Compound; Case; Functional; Remark; Core-level C 1s binding-energy shift (relative to C bonded to 2 H, N and C in gaseous HNEt2) [eV]
α-cristobalite SiO2 (101) with silanol number αOH = 4.9 nm⁻² (single silanols); "C atom (in C4H12N, which has no bond to the surface; bonded to 2 H, N and C; one of 2 alike) of reacted HNEt2 (turned into C4H12N (with H from the slab, with no bond to the surface)), at a coverage of 0.61/nm²"; HSE06 ΔSCF on r2SCAN+rVV10 geometries; "not checked against measurements; other products may be lower"; 0.81